HLE17 predicts that a nanosheet of CuC3NH4I has an electron affinity of 4.85 eV.

rVV10 predicts that substitutional antimony on the selenium site (site 3 of 7) in Zr2Pt2SSe7 (space group #156) (1/21 substitution) has a substitution energy of 2.23 eV.

rVV10 predicts that substitutional aluminum on the tin site (site 2 of 2) in Ti2Sn3Se10 (space group #2) (1/6 substitution) has a lattice constant a of 3.778 Å, a lattice constant b of 9.058 Å, a lattice constant c of 11.68 Å, a mean distance from the doped site to its 6 nearest neighbours of 2.609 Å and a change in volume per atom of -1.706 %.

vdW-DF3-opt1 predicts that the (100) surface of LiZnPO4 (space group I-4) (7.1 Å film) has an electron affinity of 3.98 eV.

r2SCAN+D3(BJ) predicts that the InAl3P2As2 (010) surface (space group #8) (film thickness 6.0 Å) has a surface energy of 1.05 J/m².

LDA predicts that P substituting for Si (site 2 of 3) in a sheet of Ge2Si3C5 (1 in 12) has a density of states within about 0.4 eV of the Fermi level of 0.111 states/eV per atom.

N12-SX predicts that the CdAl4As4Se (11-20) surface (space group #160) (film thickness 6.1 Å) has an ionization energy of 5.63 eV.

r2SCAN+D3(BJ) gives titanium tritelluride (space group #11) a mean distance from Te to its 4 nearest neighbours of 2.924 Å.

r²SCAN gives Pd2Ni2AgIn5 (space group #156) a formation energy of -0.29 eV per atom.

r²SCAN predicts that a neutral missing sulfur atom (next to 2 Co and 2 Cu) in Co3Cu3S8 (space group #166) (supercell of 28 atoms) has a mean outward shift of the defect site's first shell of neighbours of 0.197 Å and a largest shift of a host atom of 0.469 Å.

SevenNet-l3i5 (machine-learned potential) predicts that a neutral missing tin atom (next to 1 Ge and 3 Si) in Sn3Ge3Si10 (space group #8) (relative to the pure elements, supercell of 32 atoms) has a formation energy of 2.13 eV.

LDA predicts that substitutional aluminum on the silicon site (9-fold site) in Zr5Si3 (space group #69) (1/12 substitution) has a density of states within about 0.4 eV of the Fermi level of 0.980 states/eV per atom.